1. LiCaMgSiN₃ (space group C2/m): PET-MAD-S 1.6 (machine-learned potential) E_f -1.23 eV per atom
2. Ta₄Ru₅Zn (space group P4/mmm): DFT-PBEsol E_f -0.33 eV per atom
3. TiBi (space group P4/nmm): DFT (r2SCAN) (remark: doubtful: it includes the strain energy of another functional's geometry) E_f -0.22 eV per atom
4. CoPtPdNi (space group I4̄m2): BLYP (remark: doubtful: it includes the strain energy of another functional's geometry) E_f 0.06 eV per atom
5. BaAgCuS₂ (space group Cmme): r2SCAN+SOC E_f -1.09 eV per atom
6. AlTaSe₂S₂ (space group P1̄): HSE06+D3(BJ) (remark: doubtful: it includes the strain energy of another functional's geometry) E_f -0.96 eV per atom
7. BaAl₂S₄ (space group P4/nbm): mBEEF (remark: doubtful: it includes the strain energy of another functional's geometry) E_f -1.75 eV per atom
8. ZrWMoS₆ (space group Cm): rMS-RPBEl (remark: doubtful: it includes the strain energy of another functional's geometry) E_f -0.83 eV per atom
9. Cu₃GaAl₂Se₆ (space group C2): DFT-PBEsol E_f -0.55 eV per atom
10. TaMo₃S₄Se₄ (space group Pm): r2SCAN+D3(BJ) E_f -0.95 eV per atom
11. ordered Cs₂PdTe₁.₅Se₀.₅ (space group Pm): MACE-MPA-0 (machine-learned potential) E_f -0.84 eV per atom
12. Hf₂TiO₆ (space group P4₂/mnm): DFT (LDA) (remark: doubtful: it includes the strain energy of another functional's geometry) E_f -3.75 eV per atom